Calculated properties

CHCHCHCCH on the mixed cobalt/silicon-terminated CoSi₂ (110) surface | rev-vdW-DF2 | net charge of the adsorbed species by Bader analysis: -2.31 e | ΔΦ upon adsorption (1 adsorbate per 1.21 nm²): -0.57 eV | highest harmonic vibrational frequency of the adsorbate: 3029 cm-1
CH3CH2O adsorbed on Ru(0001) precovered with 1.3 dmbd per nm², 1.59 nm² cell, dmbd: 2,3-dimethylbutadiene | rev-vdW-DF2 | net charge of the adsorbed species by Bader analysis: -0.51 e | ΔΦ_ads: -0.23 eV | highest harmonic vibrational frequency of the adsorbate: 3000 cm-1
ZnEt2 adsorbed on bare anatase TiO2(001), coverage 0.78 per nm², intact | r²SCAN+rVV10 (remark: the real surface's reconstruction is left out; the surface is metastable, as it has a lower form; at best metastable, as a reacted form is lower in r2SCAN+rVV10; a bond of the surface opens) | net charge of the adsorbed species by Bader partitioning: 0.19 e | adsorption-induced change in vacuum level, ΔE_vac: -0.03 eV
single H atom on NiSi(111) (Ni/Si termination) with 2.6 preadsorbed PF₃ per nm², 1.16 nm² surface supercell | rev-vdW-DF2 | net charge of the adsorbed species by Bader analysis: -0.63 e | ΔΦ_ads: -0.01 eV | highest harmonic vibrational frequency of the adsorbate: 2031 cm-1
adsorbed NH₃ on Me-amd-precovered (2.5 nm⁻²) Rh(111), 1.57 nm² cell, Me-amd: N,N'-dimethylacetamidinate | rev-vdW-DF2 | net charge of the adsorbed species by Bader analysis: 0.15 e | ΔΦ_ads: -0.16 eV | highest harmonic vibrational frequency of the adsorbate: 3439 cm-1
CO adsorbed on Ge(110), with one H on each top Ge atom, coverage 0.74 per nm², intact | r²SCAN+rVV10 | net charge of the adsorbed species by Bader partitioning: -0.01 e | adsorption-induced change in vacuum level, ΔE_vac: -0.01 eV
CHOH adsorbed on Mo(110) precovered with 2.7 N(CH3)2 per nm², 1.12 nm² cell | rev-vdW-DF2 | net charge of the adsorbed species by Bader analysis: -0.83 e | ΔΦ_ads: -0.09 eV | highest harmonic vibrational frequency of the adsorbate: 3431 cm-1
MeSH adsorbed on bare monoclinic HfO2(-111), undissociated, 0.76 molecules/nm² | r²SCAN+rVV10 (remark: at best metastable, as a reacted form is lower in r2SCAN+rVV10) | net charge of the adsorbed species by Bader partitioning: 0.05 e | adsorption-induced change in vacuum level, ΔE_vac: -0.31 eV
cyclic CCHCHCH(O)CHCH adsorbed on the Ir(100) surface | rev-vdW-DF2 | net charge of the adsorbed species by Bader analysis: -0.73 e | ΔΦ upon adsorption (1 adsorbate per 1.19 nm²): -0.95 eV | highest harmonic vibrational frequency of the adsorbate: 3069 cm-1
CoCp(CO)2 adsorbed on Si(111), with one Cl on each top Si atom, undissociated, 0.87 molecules/nm² | r²SCAN+rVV10 | net charge of the adsorbed species by Bader partitioning: 0.01 e | adsorption-induced change in vacuum level, ΔE_vac: -0.35 eV
Cu(P(CH3)3)(acac) adsorbed on Al-terminated θ-CuAl2(001) precovered with 16.4 H per nm², 1.83 nm² cell, acac: acetylacetonate | rev-vdW-DF2 (remark: the surface itself rearranges; a bond is so stretched that an adsorbate may be little more than its pieces; the layer rearranges into a higher form than its reference, and a lower one may exist; an adsorbed state may be short-lived; it may split as it lands; may include a further rebuilding of the surface) | net charge of the adsorbed species by Bader analysis: -2.21 e | ΔΦ_ads: -1.51 eV | highest harmonic vibrational frequency of the adsorbate: 3066 cm-1
RuO₄(ads) on bare β-phase Si₃N₄(0001), undissociated, 0.67 molecules/nm² | r²SCAN+rVV10 (remark: not fully relaxed; the surface is metastable, as it has a lower form) | net charge of the adsorbed species by Bader partitioning: -2.22 e | adsorption-induced change in vacuum level, ΔE_vac: 0.14 eV | absolute Hirshfeld spin moment of the adsorbate: 0.26 Bohr magnetons
H atom adsorbed on the mixed Al/Ni-terminated NiAl(110) surface with 12.8 H/nm² preadsorbed, 0.94 nm² surface supercell | rev-vdW-DF2 | net charge of the adsorbed species by Bader analysis: -0.57 e | ΔΦ_ads: 0.01 eV | highest harmonic vibrational frequency of the adsorbate: 1438 cm-1
SiFI₂ on the mixed silicon/titanium-terminated Ti₅Si₃ (0001) surface | rev-vdW-DF2 (remark: the program warned about an electronic state) | net charge of the adsorbed species by Bader analysis: -0.87 e | ΔΦ upon adsorption (1 adsorbate per 1.44 nm²): 0.01 eV | highest harmonic vibrational frequency of the adsorbate: 675 cm-1
Hf(NMe2)4 adsorbed on a free monolayer of MoSe2, undissociated, 0.66 molecules/nm² | r²SCAN+rVV10 | net charge of the adsorbed species by Bader partitioning: 0.01 e | adsorption-induced change in vacuum level, ΔE_vac: -0.19 eV
SiH2I2 adsorbed on Si-terminated IrSi(011) (axes b < a < c) precovered with 8.9 Cl per nm², 1.57 nm² cell | rev-vdW-DF2 (remark: it may split as it lands) | net charge of the adsorbed species by Bader analysis: 0.07 e | ΔΦ_ads: -0.11 eV | highest harmonic vibrational frequency of the adsorbate: 2198 cm-1
Ru(acac)2 adsorbed on Al-terminated RuAl(100) precovered with 13.6 O per nm², 1.61 nm² cell, acac: acetylacetonate | rev-vdW-DF2 (remark: the surface itself rearranges; the layer rearranges into a lower form than its reference; an adsorbed state may be short-lived; the layer has a lower arrangement that the search missed; the search may have missed a lower arrangement of the layer; may include a further rebuilding of the surface) | net charge of the adsorbed species by Bader analysis: -0.24 e | ΔΦ_ads: -1.40 eV | highest harmonic vibrational frequency of the adsorbate: 3091 cm-1
CH4 adsorbed on GaN(0001), with H on three in four of the top Ga atoms, coverage 0.95 per nm², intact | r²SCAN+rVV10 (remark: the slab has an unscreened polarization field) | net charge of the adsorbed species by Bader partitioning: 0.01 e | adsorption-induced change in vacuum level, ΔE_vac: -0.35 eV
W(NtBu)2(NMe2)2 adsorbed on amorphous Al2O3 with 7.2 F per nm², undissociated, 0.45 molecules/nm² | r²SCAN+rVV10 (remark: one small patch, and a learned potential made the glass; the surface is metastable, as it has a lower form) | net charge of the adsorbed species by Bader partitioning: 0.11 e | adsorption-induced change in vacuum level, ΔE_vac: -1.57 eV
atomic O adsorbate on Si-terminated Mo₃Si(110) with a preadsorbed O density of 17.0 per nm², 1.35 nm² surface supercell | rev-vdW-DF2 (remark: the surface itself rearranges; the layer rearranges into a lower form than its reference; an adsorbed state may be short-lived; the layer has a lower arrangement that the search missed; the search may have missed a lower arrangement of the layer; may include a further rebuilding of the surface) | net charge of the adsorbed species by Bader analysis: -1.30 e | ΔΦ_ads: 0.02 eV | highest harmonic vibrational frequency of the adsorbate: 791 cm-1
atomic Ru adsorbed on Ru/Si-terminated CsCl-type RuSi(110) precovered with 4.1 F per nm², 0.97 nm² cell | rev-vdW-DF2 (remark: the surface itself rearranges) | net charge of the adsorbed species by Bader analysis: -0.64 e | ΔΦ_ads: -0.27 eV | highest harmonic vibrational frequency of the adsorbate: 185 cm-1
SiH2I2 adsorbed on Si-terminated MnP-type RhSi(011) (axes b < a < c) precovered with 4.4 CH2CHCH2 per nm², 1.58 nm² cell | rev-vdW-DF2 | net charge of the adsorbed species by Bader analysis: 0.04 e | ΔΦ_ads: -0.05 eV | highest harmonic vibrational frequency of the adsorbate: 2196 cm-1
Mo((CH3)3CN)2(N(CH3)2) adsorbed on Si-terminated Mo5Si3(110) | rev-vdW-DF2 | net charge of the adsorbed species by Bader analysis: -0.77 e | ΔΦ upon adsorption (1 adsorbate per 1.68 nm²): -1.13 eV | highest harmonic vibrational frequency of the adsorbate: 3095 cm-1
Ta(CH₃)₃Cl₂/Si-terminated TaSi₂(101̄2) with an Ta precoverage of 17.7 nm⁻², 1.53 nm² surface supercell | rev-vdW-DF2 (remark: the surface itself rearranges; it may split as it lands; the layer has a lower arrangement that the search missed) | net charge of the adsorbed species by Bader analysis: -1.73 e | ΔΦ_ads: -0.08 eV | highest harmonic vibrational frequency of the adsorbate: 3003 cm-1